crystal & space group & case & method & remark & result \\
\hline
GeIrZn$_{2}$ (0001) surface & P6$_{3}$/mmc, no. 194 & slab thickness = 4.1 Å & WC & - & density of states within about 0.2 eV of the Fermi level 0.239 states/eV per atom \\
Mg4Ag3Ge & R-3m & - & LDA & doubtful: it includes the strain energy of another functional's geometry & formation energy -0.24 eV/atom \\
SbTeBr & P3m1 & sheet, 1 layer & r²SCAN+D3(BJ) & - & cleavage energy 0.29 J/m2 \\
CrCs$_{3}$F$_{6}$ & Fm$\bar{3}$m, no. 225 & - & LDA+U & - & largest spin moment on one atom 2.859 μB \\
CdO$_{4}$SiZn & Cm, no. 8 & In dopant on a Zn site (3-fold site), 1 out of 4 & PBEsol & - & calculated widest gap near the Fermi level 0.876 eV; calculated gap between filled and empty levels 0.000 eV \\
SrWO4 & C2/c & Ga substituting for W, 1 in 4 & AM05 & doubtful: it includes the strain energy of another functional's geometry & substitution energy 9.16 eV \\
AlCrPt$_{2}$ & P4/mmm, no. 123 & neutral vacant Pt site, 32 atoms/cell & PBEsol+DMFT & - & largest lasting moment of a d shell in the paramagnet 4.084 μB; largest instantaneous moment of a d shell 4.208 μB \\
La$_{2}$PdPtSi$_{2}$ & Pc, no. 7 & - & BEEF-vdW & - & calculated band gap 0.00 eV \\
Fe$_{4}$MoPt$_{6}$W & I4/mmm, no. 139 & - & PBEsol & - & formation energy -0.23 eV/atom \\
AgGaS$_{4}$Zn$_{2}$ & - & slab cut parallel to the (100) plane, ~11 Å thick ({110} of the parent tetragonal lattice), outermost S replaced by Te & PBEsol & - & calculated band gap 0.98 eV \\
Ge$_{4}$O$_{3}$Se$_{5}$ & P1, no. 1 & - & vdW-DF-cx & - & mean electron effective mass 0.44 m_e \\
AgAl$_{7}$Ca$_{2}$ & P4mm, no. 99 & neutral antisite Ca on the Al sublattice (site 1 of 5), 40 atoms/cell & r²SCAN+SOC & - & density of states within about 0.4 eV of the Fermi level 0.278 states/eV per atom \\
AuPt$_{2}$Sr$_{4}$ (10$\bar{1}$1) surface & R$\bar{3}$m, no. 166 & slab thickness = 8.8 Å & LDA & - & density of states within about 0.2 eV of the Fermi level 0.723 states/eV per atom \\
Hf2ZrIn3 & Cmmm & - & r²SCAN & - & density of states within about 0.2 eV of the Fermi level 0.558 states/eV per atom \\
Bi$_{2}$La$_{2}$PSc$_{2}$ & I4/mmm, no. 139 & - & PET-MAD-S 1.6 (machine-learned potential) & - & volume 28.8 Å³/atom \\
anticotunnite lithium oxide (001) surface & - & slab thickness = 14.6 Å & PBEsol & - & ionization energy 3.84 eV \\
Ti4TaRu3Cu2 & R3m & (11-20) surface, 6.5 Å film & r²SCAN & - & work function 4.38 eV \\
InRu$_{3}$Sc$_{4}$ & P4/mmm, no. 123 & Mg dopant on a Sc site, 1 out of 16 & PBEsol & - & density of states within about 0.4 eV of the Fermi level 0.526 states/eV per atom \\
RuSn$_{2}$Zr$_{6}$ & P$\bar{6}$2m, no. 189 & neutral antisite Zr on the Sn sublattice, 27 atoms/cell & SOGGA & - & density of states within about 0.4 eV of the Fermi level 1.059 states/eV per atom \\
Pd$_{5}$Pt$_{4}$Zn$_{4}$ & - & slab cut parallel to the (110) plane, roughly 14 angstroms thick, using the ordered phase's crystallographic axes, outermost platinum atoms replaced by iridium & HSE06 & - & calculated band gap 0.00 eV \\
Ag$_{3}$FrS$_{2}$ & P$\bar{3}$m1, no. 164 & neutral Ag self-interstitial, 36-atom supercell, referenced to the pure elements & r²SCAN & - & formation energy 1.31 eV \\
Ba$_{2}$MgO$_{3}$ (001) surface & C2/c, no. 15 & slab thickness = 18.7 Å & r²SCAN+D3(BJ) & - & surface energy 0.95 J/m2 \\
Rh12CoNi3 & P4/mmm & - & SevenNet-l3i5 (machine-learned potential) & - & bulk modulus 262 GPa \\
GeMgPdPt & F$\bar{4}$3m, no. 216 & neutral vacant Ge site, 32-atom supercell, referenced to the pure elements & PET-MAD-S 1.6 (machine-learned potential) & - & formation energy 0.66 eV \\